Within r²SCAN+rVV10, BeBiCl₅ [P2₁/c, no. 14] is found to have a ΔH_f of -1.39 eV atom⁻¹.
Al₂NaF₇ [Imma, no. 74] was studied in r2SCAN, where its ΔH_f equals -3.70 eV atom⁻¹.
Within r2SCAN, TlPt₆Ge [I4̄2m, no. 121] is found to have a ρ of 18.64 g/cm3, an energy above the convex hull of competing phases of 57 meV atom⁻¹, an atomisation energy per atom of 5.16 eV atom⁻¹ and a N(E_F) of 0.53 per eV per atom.
Within r²SCAN+rVV10, AlAuHf [F4̄3m, no. 216] is found to have a net magnetic moment μ of 0.00 μ_B/atom.